Simulation summary

ordered LaW₂Si₀.₅Ge₁.₅C (space group I4mm, tetragonal), under uniaxial strain of +1.6% in the [110] direction by PET-MAD-S 1.6 (machine-learned potential) -> mean atomic volume 16.9 Å³ per atom
ordered W₀.₇₅Mo₀.₂₅S₀.₇₅Se₁.₂₅ (space group P3m1, trigonal), +2% biaxial strain parallel to (0001) by GFN1-xTB (tight binding) (remark: doubtful: it relaxed to a cell whose proportions differ from the given one's by over 8%) -> mean atomic volume 18.9 Å³ per atom
Ag₂Ru₅ (space group I4/mmm, tetragonal) by PBEsol -> mean atomic volume 14.3 Å³ per atom
MgAg₂SnSe₄ (space group I4̄2m, tetragonal), +1% biaxial strain parallel to (100) by HSEsol -> mean atomic volume 26.8 Å³ per atom
ordered MgPb₂Te₀.₅S₀.₅Se₂ (space group C2/m, monoclinic) by PBEsol -> mean atomic volume 26.2 Å³ per atom
CaZrV₂O₈ (space group I4̄m2, tetragonal) by PET-MAD-S 1.6 (machine-learned potential) -> mean atomic volume 12.6 Å³ per atom
GaAlS₂Se (space group Cm, monoclinic), -0.5% biaxial strain parallel to (100) by HSE12 -> mean atomic volume 23.0 Å³ per atom
CuAlTe₂ (space group I4̄2d, tetragonal) by PET-OMAD-S (machine-learned potential) -> mean atomic volume 27.0 Å³ per atom
Ti₂GaC (space group R3m, rhombohedral) by PET-MAD-S 1.6 (machine-learned potential) -> mean atomic volume 13.6 Å³ per atom
In2GaAlAs4 (space group I-4) by PET-OMat-S+D3(BJ) (machine-learned potential) -> mean atomic volume 25.5 Å³ per atom
HfSn₂Se₅Te (space group Cm, monoclinic) by rVV10 -> mean atomic volume 28.1 Å³ per atom
In₃Al₂N₄As (space group R3m, rhombohedral), -2% biaxial strain parallel to (101̄0) by r2SCAN -> mean atomic volume 15.3 Å³ per atom
TiAl3 (space group Fmmm) by r2SCAN -> mean atomic volume 15.6 Å³ per atom
RbAcTe₂ (space group P6₃/mmc, hexagonal) by r2SCAN -> mean atomic volume 44.1 Å³ per atom
Ir2RhCu (space group P4mm) by r2SCAN -> mean atomic volume 13.5 Å³ per atom
ZrAlC₂ (space group P4/mmm, tetragonal) by revTPSS -> mean atomic volume 11.7 Å³ per atom